Crystal; Case; Method; Remark; Result
gas-phase dissociation SnMe3F⁺ → SnMe2F⁺ + CH3; -; ωB97M-V//ωB97X-D3(BJ); not checked against measurements; dissociation energy D_0 0.81 eV
amorphous mixed oxide of indium, gallium and zinc in the atomic proportions 5:1:6; "O atom (bonded to 2 In and 1 Zn; 3.53 Å from the defect) at an O vacancy (charge 0; the missing O was bonded to 2 In and 2 Zn; nearest metals In at 1.6 Å, Zn at 1.8 Å, Zn at 2.1 Å, In at 2.3 Å and Ga at 3.7 Å)"; DFT-r2SCAN; "not checked against measurements; a learned potential made the glass; with the core hole its sign may differ"; "initial-state O 1s core-level shift (CLS) from the mean O binding energy in the defect-free film -0.30 eV; initial-state O 1s core-level binding energy shift relative to the same atom in the defect-free structure -0.04 eV"